Computed values

| Formula | Symmetry | Functional | Formation energy per atom [eV atom⁻¹] |
|---|---|---|---|
| NaK2P (sodium potassium phosphide) | Fm-3m | PET-MAD-S 1.6 (machine-learned potential) | -0.22 |